At the r²SCAN level, the V<sub>O</sub><sup>×</sup> defect (next to 2 Cd and 4 Mg) in MgCdZnO<sub>3</sub> (P2/m, #10) (24-atom cell) shows a mean outward displacement of first-shell atoms from the defect site of -0.066 Å and a maximum host-atom displacement of 0.677 Å.
At the r²SCAN level, the V<sub>S</sub><sup>×</sup> defect in HfZrCS (R3m, #160) (28-atom cell) shows a mean outward displacement of first-shell atoms from the defect site of -0.002 Å and a maximum host-atom displacement of 0.044 Å.
At the r²SCAN level, a neutral N vacancy (site 1 of 5) in Ta3W2N5 (Amm2) (50-atom cell) shows a mean outward displacement of first-shell atoms from the defect site of -0.015 Å and a maximum host-atom displacement of 0.035 Å.
At the r²SCAN level, the Mg<sub>Pb</sub><sup>×</sup> defect (site 1 of 3) in MgPb<sub>3</sub>S<sub>3</sub>Se (R3m, #160) (32-atom cell) shows a mean outward displacement of first-shell atoms from the defect site of -0.217 Å and a maximum host-atom displacement of 0.230 Å.
At the r²SCAN level, the V<sub>B</sub><sup>×</sup> defect (9-fold site) in TaW<sub>2</sub>B<sub>4</sub> (Immm, #71) (35-atom cell) shows a mean outward displacement of first-shell atoms from the defect site of -0.009 Å and a maximum host-atom displacement of 0.037 Å.
At the r²SCAN level, the La<sub>Lu</sub><sup>×</sup> defect in LaLuO<sub>3</sub> (lanthanum lutetium oxide) (R-3, #148) (30-atom cell) shows a mean outward displacement of first-shell atoms from the defect site of 0.129 Å and a maximum host-atom displacement of 0.214 Å.
According to r²SCAN, a neutral As vacancy in Al4AsSb3 (P3m1) (72-atom cell) has a mean outward displacement of first-shell atoms from the defect site of -0.186 Å and a maximum host-atom displacement of 0.834 Å.
According to HSE06, the V<sub>O</sub><sup>×</sup> defect (2-fold site) in K<sub>2</sub>Hg<sub>2</sub>SO<sub>3</sub>Cl<sub>4</sub> (P2<sub>1</sub>/m, #11) (24-atom cell) has a mean outward displacement of first-shell atoms from the defect site of -0.248 Å and a maximum host-atom displacement of 0.433 Å.
According to r²SCAN, the V<sub>Al</sub><sup>×</sup> defect in Hf<sub>5</sub>Al<sub>2</sub>N<sub>3</sub> (R-3m, #166) (40-atom cell) has a mean outward displacement of first-shell atoms from the defect site of -0.013 Å and a maximum host-atom displacement of 0.051 Å.
At the r²SCAN level, the V<sub>Mn</sub><sup>×</sup> defect in Cs<sub>2</sub>MnSe<sub>2</sub> (Ibam, #72) (30-atom cell) (remark: not the ground state) shows a mean outward displacement of first-shell atoms from the defect site of 0.292 Å and a maximum host-atom displacement of 0.515 Å.
According to r²SCAN, the V<sub>Si</sub><sup>×</sup> defect (site 2 of 3) in Ge<sub>5</sub>Si<sub>3</sub> (Pm, #6) (32-atom cell) has a mean outward displacement of first-shell atoms from the defect site of -0.188 Å and a maximum host-atom displacement of 0.293 Å.
At the r²SCAN+D3(BJ) level, the Se<sub>Te</sub><sup>×</sup> defect (site 4 of 5) in InSb<sub>3</sub>SeTe<sub>5</sub> (R3m, #160) (40-atom cell) shows a mean outward displacement of first-shell atoms from the defect site of -0.048 Å and a maximum host-atom displacement of 0.092 Å.
According to r²SCAN, the V<sub>Ga</sub><sup>×</sup> defect (next to 2 Ga, 2 Hf and 5 Zr) in HfZrGa<sub>2</sub> (C2, #5) (32-atom cell) has a mean outward displacement of first-shell atoms from the defect site of -0.026 Å and a maximum host-atom displacement of 0.064 Å.
According to PBEsol, the V<sub>Ni</sub><sup>×</sup> defect in FeNiAu<sub>2</sub> (P4mm, #99) (32-atom cell) has a mean outward displacement of first-shell atoms from the defect site of -0.037 Å and a maximum host-atom displacement of 0.108 Å.
According to r²SCAN, a neutral Ge vacancy (next to 2 Ge and 8 Ta) in Ta4VGe3 (C2/c) (32-atom cell) has a mean outward displacement of first-shell atoms from the defect site of -0.077 Å and a maximum host-atom displacement of 0.153 Å.
At the r²SCAN level, a neutral As vacancy (8-fold site) in RbK3Cu2As2 (Pm) (32-atom cell) (remark: doubtful: a label or description may not fit the structure that was computed) shows a mean outward displacement of first-shell atoms from the defect site of -0.087 Å and a maximum host-atom displacement of 0.476 Å.
According to r²SCAN, the In<sub>Cu</sub><sup>×</sup> defect (site 3 of 3) in MgCu<sub>9</sub>In<sub>2</sub> (C2/m, #12) (36-atom cell) has a mean outward displacement of first-shell atoms from the defect site of 0.115 Å and a maximum host-atom displacement of 0.216 Å.
At the r²SCAN level, the Hg<sub>Ba</sub><sup>×</sup> defect in BaSrHgSn (F-43m, #216) (32-atom cell) shows a mean outward displacement of first-shell atoms from the defect site of -0.287 Å and a maximum host-atom displacement of 0.391 Å.
According to r²SCAN, the Pd<sub>Ir</sub><sup>×</sup> defect in Y<sub>3</sub>Ir<sub>2</sub>Pd (Cmmm, #65) (24-atom cell) has a mean outward displacement of first-shell atoms from the defect site of 0.031 Å and a maximum host-atom displacement of 0.035 Å.
At the r²SCAN level, the V<sub>Pt</sub><sup>×</sup> defect (site 1 of 7) in Pt<sub>11</sub>Al<sub>5</sub> (P2/m, #10) (32-atom cell) shows a mean outward displacement of first-shell atoms from the defect site of -0.071 Å and a maximum host-atom displacement of 0.191 Å.
At the r²SCAN level, the V<sub>Al</sub><sup>×</sup> defect (site 1 of 3) in InAl<sub>3</sub>As<sub>4</sub> (P-4m2, #115) (32-atom cell) shows a mean outward displacement of first-shell atoms from the defect site of -0.355 Å and a maximum host-atom displacement of 1.182 Å.
At the HSE06 level, a neutral F vacancy (2-fold site) in CsCOF3 (P21/c) (24-atom cell) (remark: doubtful: a label or description may not fit the structure that was computed) shows a mean outward displacement of first-shell atoms from the defect site of -0.027 Å.
At the r²SCAN level, the V<sub>Cd</sub><sup>×</sup> defect in Ba<sub>2</sub>CdTe<sub>3</sub> (Pnma, #62) (48-atom cell) shows a mean outward displacement of first-shell atoms from the defect site of -0.227 Å and a maximum host-atom displacement of 0.499 Å.
At the HSE06 level, a neutral S vacancy in Be2Zn4SSe5 (P3m1) (48-atom cell) shows a mean outward displacement of first-shell atoms from the defect site of -0.136 Å and a maximum host-atom displacement of 0.898 Å.